compound; symmetry; system; functional; remark; result
Mn₅Si; No. 65; at 2 GPa; PBEsol; -; "mean density of states in a window of roughly ±0.2 eV centred on EF 1.205 states/eV per atom; near-EF spin polarization 40.57 %; maximum site-projected spin moment 2.130 μB"
NbW₃Mo₂C₃; No. 156; -; r2SCAN; -; mean density of states in a window of roughly ±0.2 eV centred on EF 0.445 states/eV per atom
Ti4ZnInN2; P-6m2; -; PBEsol; -; "mean density of states in a window of roughly ±0.2 eV centred on EF 0.464 states/eV per atom; polycrystalline shear modulus in the Voigt-Reuss-Hill approximation 100.2 GPa; modulus of elasticity (Hill average) 245.6 GPa; elastic stiffness constant C11 281.6 GPa; elastic stiffness constant C12 64.53 GPa; elastic stiffness constant C13 97.57 GPa"
LuAuSi; No. 194; -; r2SCAN; doubtful; mean density of states in a window of roughly ±0.2 eV centred on EF 0.309 states/eV per atom
ZrIrCoAl; No. 216; -1.2% biaxial strain in the (001) plane; vdW-DF-cx; -; "mean density of states in a window of roughly ±0.2 eV centred on EF 0.441 states/eV per atom; average electron speed at the Fermi level 3.356 10⁵ m/s; near-EF spin polarization 36.68 %; maximum site-projected spin moment 0.911 μB; energy relative to the unstrained structure 3.475 meV/atom; mean in-plane stress σ∥ (positive = tensile) -2.759 GPa"
trigonal BaSi₂; -; -1.5% biaxial strain in the (0001) plane; WC; -; "mean density of states in a window of roughly ±0.2 eV centred on EF 0.317 states/eV per atom; average electron speed at the Fermi level 5.699 10⁵ m/s"
SrCo₂GeP; No. 107; -; HSE06; -; mean density of states in a window of roughly ±0.2 eV centred on EF 0.277 states/eV per atom
Ti₂MoSn; No. 40; -; PBEsol; -; "mean density of states in a window of roughly ±0.2 eV centred on EF 1.345 states/eV per atom; polycrystalline shear modulus in the Voigt-Reuss-Hill approximation 38.15 GPa; modulus of elasticity (Hill average) 105.9 GPa; VRH Poisson's ratio 0.388; vL (polycrystal) 5.204 km/s; transverse wave speed cT in a polycrystalline solid 2.228 km/s"
La₂Cu₂Zn; No. 71; -; BLYP; -; mean density of states in a window of roughly ±0.2 eV centred on EF 0.849 states/eV per atom
ZnRuGa; No. 47; on the lattice of MgRuGa; r2SCAN; -; "mean density of states in a window of roughly ±0.2 eV centred on EF 0.509 states/eV per atom; average electron speed at the Fermi level 5.545 10⁵ m/s; polarization-averaged intraband plasma energy 5.539 eV; (ρλ)_avg over directions 11.62 10⁻¹⁶ Ω m²"
AuSe2; P63/mmc; -; SCAN+rVV10; -; mean density of states in a window of roughly ±0.2 eV centred on EF 0.550 states/eV per atom
La₄In₂O; No. 139; -; r2SCAN; -; mean density of states in a window of roughly ±0.2 eV centred on EF 0.592 states/eV per atom